DFT results

LiNaO2 (11-20) surface (P6_3/mmc), 8.2 Å thick film
functional: SCAN+rVV10
EA: 1.66 eV

RhLaGe (110) surface (I4_1md), 6.1 Å thick film
functional: HSE06
density of states within about 0.2 eV of the Fermi energy: 0.477 states/eV per atom

Ni7Al (I4/mmm), (100) surface, 7.0 Å film
functional: HSE06
remark: doubtful: the cells may be in different spin or electronic states, so their differences needn't come from the stated change
workfunction: 4.49 eV

Ag5AuSn2 (Amm2)
functional: r2SCAN+SOC
remark: doubtful: it includes the strain energy of another functional's geometry
heat of formation: 0.07 eV/atom

SnInHf4 (101) surface (P4/mcc), 6.5 Å thick film
functional: PBEsol
surface energy: 1.63 J/m²

MnTl2MgF6 (Fm-3m), O at the F position (OF), substitution level 1/18
functional: DD-RSH-CAM
remark: doubtful
calculated widest band gap in the vicinity of the Fermi level: 4.366 eV

Ca2IrB (R3m)
functional: WC
density of states within about 0.4 eV of the Fermi energy: 0.620 states/eV per atom

PdNa2H6 (111) surface (Fm-3m), 12.5 Å thick film
functional: PBEsol
EA: 2.64 eV

B2 VRu (Pm-3m), (110) surface, 6.3 Å film
functional: HSE12s
density of states within about 0.2 eV of the Fermi energy: 0.561 states/eV per atom

D019 InTi3 (P6_3/mmc)
functional: r2SCAN+rVV10
density of states within about 0.4 eV of the Fermi energy: 1.121 states/eV per atom

laurionite-type BaHOCl, neutral Cl vacancy defect (VCl), 32-atom supercell
functional: r2SCAN
total magnetization of the cell: 1 Bohr magnetons
maximum spin magnetic moment on a single atom: 0.027 Bohr magnetons

Cu2MgCa2 (P-3m1), neutral Ca vacancy defect (VCa), 30-atom host supercell, chemical potentials taken from the elemental phases
functional: PBEsol
remark: doubtful
ΔE_f: 1.79 eV